At the PBE+U level, KCrAs2O7 (space group C2, no. 5) shows a maximum spin magnetic moment on a single atom of 2.829 μB.
According to HSE06, CdHgS2 (space group P-4m2) has a calculated smallest valence-to-conduction band gap at the same k-point of 0.937 eV.
At the LDA (VWN) level, Bi2RuFeO6 (space group R3, no. 146) shows a net spin moment of 0.39 μB per atom.
At the r²SCAN level, Mg2MnVF10 (space group P21/c, no. 14) shows a net spin moment of 0.00 μB per atom.
At the PBEsol level, Y3ReO8 (space group Cmcm) shows a mass density of 6.632 g/cm3, a ⟨dNN⟩ of 2.028 Å, a lattice constant a of 8.038 Å, a lattice constant b of 11.67 Å, a c-axis lattice parameter of 6.202 Å and a d_avg (Y site to first-shell neighbours) of 2.363 Å.
According to PBE, Ru3NiSi8 (space group Pmmm, no. 47) has an atomic volume of 14.6 Å3/atom.
At the PBE level, PbGe2Si5 (space group R3m, no. 160) shows a mass density of 4.360 g/cm3, a ⟨dNN⟩ of 2.419 Å, a lattice constant a of 4.033 Å, a c-axis lattice parameter of 39.99 Å and a ⟨d⟩ from the Pb site to its 4 NNs of 2.619 Å.
According to HSE03, Ba2HfZrO6 (space group P4/mmm, no. 123) (with the lattice vectors of Sr2HfZrO6) has a calculated band-gap energy of 4.68 eV.
At the MS2 level, MnBr2 (space group C2/m, no. 12) (-0.8% equibiaxial strain in (001)) shows a net spin moment of 0.00 μB per atom.
At the BLYP level, ordered Zr0.5Hf0.5O2 (space group P21/c, no. 14) shows a calculated band-gap energy of 3.80 eV.
According to PBEsol+SOC, ordered Sn0.25Ge0.75 (space group P3m1, no. 156) (+1.6% biaxial strain parallel to (0001), zero out-of-plane strain) has a calculated band-gap energy of 0.00 eV.
According to vdW-DF-cx, Y2Bi2AsCl (space group P3m1, no. 156) has an electronic density of states near the Fermi level (within about 0.4 eV) of 0.665 states/eV per atom.